Within B2GP-PLYP-D3(BJ)//ωB97X-D3(BJ), the gas-phase dissociative electron attachment e⁻ + AsH2Br → AsH2⁻ + Br (remark: not checked against measurements) is found to have a thermochemical threshold energy at 0 K of 1.43 eV.
Within PBE0-D3(BJ)//ωB97X-D3(BJ), the reaction WO(OH)2(g) + e⁻ → WO(OH)(g) + OH⁺(g) + 2e⁻ (remark: not checked against measurements) is found to have a thermochemical threshold energy at 0 K of 18.04 eV.
gas-phase negative ion formation via e⁻ + TaF(OH) → Ta(OH) + F⁻ was studied in CCSD(T)//ωB97X-D3(BJ) (remark: not checked against measurements; a ground state's spin is unsure; spin-contaminated), where its thermochemical threshold energy at 0 K equals 3.26 eV.
Within r²SCAN-D4//ωB97X-D3(BJ), the gas-phase dissociative ionization e⁻ + Pb(OH)4 → Pb(OH)3⁺ + OH + 2 e⁻ (remark: not checked against measurements) is found to have a thermochemical threshold energy at 0 K of 11.07 eV.
the gas-phase ion-pair formation e⁻ + V(OH)4 → V(OH)3⁺ + OH⁻ + e⁻ was studied in CCSD(T)//ωB97X-D3(BJ) (remark: not checked against measurements; some of this molecule's thresholds have a large triples correction), where its thermochemical threshold energy at 0 K equals 9.74 eV.
the gas-phase ion-pair formation e⁻ + BMe2(NHMe) → BMe(NHMe)⁺ + CH3⁻ + e⁻ was studied in PBE0-D3(BJ)//ωB97X-D3(BJ) (remark: not checked against measurements), where its thermochemical threshold energy at 0 K equals 10.29 eV.
the reaction IrBr(CO)2(g) + e⁻ → IrBr(CO)⁺(g) + CO(g) + 2e⁻ was studied in CCSD(T)//ωB97X-D3(BJ) (remark: not checked against measurements), where its thermochemical threshold energy at 0 K equals 11.53 eV.
the gas-phase ion-pair dissociation e⁻ + VO2(OH) → VO(OH)⁺ + O⁻ + e⁻ was studied in r²SCAN-D4//ωB97X-D3(BJ) (remark: not checked against measurements; an electronic state is unsure), where its thermochemical threshold energy at 0 K equals 12.54 eV.
Within CCSD(T)//ωB97X-D3(BJ), the gas-phase ion-pair formation e⁻ + WSF3 → WF3⁺ + S⁻ + e⁻ (remark: not checked against measurements; some of this molecule's thresholds have a large triples correction; a ground state's spin is unsure) is found to have a thermochemical threshold energy at 0 K of 11.39 eV.
Within PBE0-D3(BJ)//ωB97X-D3(BJ), the gas-phase dissociative electron attachment e⁻ + InHEt → InH⁻ + C2H5 (remark: not checked against measurements) is found to have a thermochemical threshold energy at 0 K of 0.55 eV.
Within CCSD(T)//ωB97X-D3(BJ), gas-phase dissociative attachment (e + IrF2(OH) → OH⁻ + IrF2) (remark: not checked against measurements) is found to have a thermochemical threshold energy at 0 K of 0.83 eV.
Within PBE0-D3(BJ)//ωB97X-D3(BJ), the gas-phase dissociative electron attachment e⁻ + nPrNH2 → NH2CH2CH2 + CH3⁻ (parent molecule: propylamine) (remark: not checked against measurements) is found to have a thermochemical threshold energy at 0 K of 3.76 eV.
Within CCSD(T)//ωB97X-D3(BJ), the gas-phase dissociative electron attachment e⁻ + Au(CNMe) → Au⁻ + CNMe (CNMe: methyl isocyanide) (remark: not checked against measurements) is found to have a thermochemical threshold energy at 0 K of -1.31 eV.
the gas-phase dissociative ionization e⁻ + W(iPr)Cl5 → W(iPr)Cl4 + Cl⁺ + 2 e⁻ was studied in B2GP-PLYP-D3(BJ)//ωB97X-D3(BJ) (remark: not checked against measurements), where its thermochemical threshold energy at 0 K equals 15.00 eV.
the gas-phase ion-pair formation e⁻ + SiMe(SiH3) → Si(SiH3)⁺ + CH3⁻ + e⁻ was studied in CCSD(T)//ωB97X-D3(BJ) (remark: not checked against measurements), where its thermochemical threshold energy at 0 K equals 10.62 eV.
Within B2GP-PLYP-D3(BJ)//ωB97X-D3(BJ), the gas-phase dissociative ionization e⁻ + Ge(NHMe)(NEtMe) → Ge(NEtMe) + NHMe⁺ (rearranged) + 2 e⁻ (remark: not checked against measurements) is found to have a thermochemical threshold energy at 0 K of 9.25 eV.
Within r²SCAN-D4//ωB97X-D3(BJ), the gas-phase reaction e + AlI → Al⁺ + I + 2e (remark: not checked against measurements) is found to have a thermochemical threshold energy at 0 K of 9.82 eV.
the gas-phase dissociative ionization e⁻ + Rh(Me-amd)2 → Rh(Me-amd) + Me-amd⁺ (rearranged) + 2 e⁻ (Me-amd: N,N'-dimethylacetamidinato) was studied in B2GP-PLYP-D3(BJ)//ωB97X-D3(BJ) (remark: not checked against measurements; a ground state's spin is unsure; spin-contaminated), where its thermochemical threshold energy at 0 K equals 12.31 eV.
the gas-phase ion-pair dissociation e⁻ + AlH2F → AlH2⁺ + F⁻ + e⁻ was studied in r²SCAN-D4//ωB97X-D3(BJ) (remark: not checked against measurements), where its thermochemical threshold energy at 0 K equals 10.65 eV.
the dissociative attachment of a free electron to GeFCl2 (gas phase, products GeFCl⁻ and Cl) was studied in r²SCAN-D4//ωB97X-D3(BJ) (remark: not checked against measurements), where its thermochemical threshold energy at 0 K equals 0.80 eV.
Within B2GP-PLYP-D3(BJ)//ωB97X-D3(BJ), the gas-phase ion-pair formation e⁻ + Ga(NEt2) → Ga⁻ + NEt2⁺ (rearranged) + e⁻ (remark: not checked against measurements; an atom's spin-orbit lowering may be too small) is found to have a thermochemical threshold energy at 0 K of 8.08 eV.
Within CCSD(T)//ωB97X-D3(BJ), the reaction Ta(SH)4(g) + e⁻ → Ta(SH)3⁺(g) + SH(g) + 2e⁻ (remark: not checked against measurements) is found to have a thermochemical threshold energy at 0 K of 10.72 eV.
Within CCSD(T)//ωB97X-D3(BJ), the gas-phase dissociative ionization e⁻ + Zr(NH2) → Zr + NH2⁺ + 2 e⁻ (remark: not checked against measurements; a ground state's spin is unsure; an atom's spin-orbit lowering may be too small) is found to have a thermochemical threshold energy at 0 K of 15.16 eV.
the gas-phase dissociative electron attachment e⁻ + AsMe2(NHMe) → AsMe2⁻ + NHMe was studied in CCSD(T)//ωB97X-D3(BJ) (remark: not checked against measurements), where its thermochemical threshold energy at 0 K equals 2.01 eV.